DFT results

| Compound | Symmetry | Case | Method | Remark | Result | measured |
|---|---|---|---|---|---|---|
| Ag₂P₂Te₃S₃ | Cm | - | HSE06@PBE | - | computed E_g 1.5 eV | - |
| AuAg₆ (112̄0) surface | R3̄ | thickness t = 3.8 Å | PBEsol | - | density of states N(E) averaged over approximately E_F ± 0.2 eV 0.306 states/eV per atom | - |
| Eu₄ClF₇ | P4̄3m | - | PBEsol | - | largest local spin magnetic moment μ_spin 6.668 μB; formation energy referenced to the Fm3̄m phases of EuF₂ and EuCl₂ 72.50 meV atom⁻¹ | - |
| SnSb₂Se₂Te₂ | R3m | Li_Sn defect, 1 out of 4 | PET-OMat-S (machine-learned potential) | doubtful: it includes the strain energy of another functional's geometry | energy of substitution -0.9 eV | - |
| CaF2-type NiSi₂ (111) surface | - | thickness t = 9.3 Å | LDA | - | WF 4.7 eV | NiSi2 (Fm-3m): work function = 5.03 eV |
| beta-Si₃N₄ | - | - | HSE06 | - | computed largest energy gap near the Fermi level 5.794 eV; computed HOMO-LUMO energy gap ΔE_HL 5.794 eV | Si3N4 (amorphous): band gap = 5.0 eV (298 K) |
| Hf₂TiCN₂ | I4mm | Sn_Ti defect, 1 out of 5 | PW91 | doubtful: it includes the strain energy of another functional's geometry | energy of substitution 5.6 eV | - |
| CaCd₂P₂ (112̄0) surface | P3̄m1 | thickness t = 6.5 Å | r2SCAN | - | surface energy σ 0.9 J m-2 | - |
| In₂GaAlN₄ | I4̄ | - | PBE | - | unit-cell edge length a 4.782 Å; unit cell dimension c 9.374 Å | - |
| ZrSnSe4 | P2/m | Sb substituting for Sn, under -3% of biaxial strain in the (100) plane ({0001} on the underlying hexagonal axes), 1 in 4 | optB88-vdW | - | density of states N(E) averaged over approximately E_F ± 0.4 eV 0.229 states/eV per atom | - |
| BaPbZr2O6 | P4/mmm | - | r2SCAN | doubtful | m_h* (harmonic average over directions) 1.628 m_e | - |
| ScInAl₂O₆ | R3 | - | HSE06 | - | computed E_g 5.2 eV | - |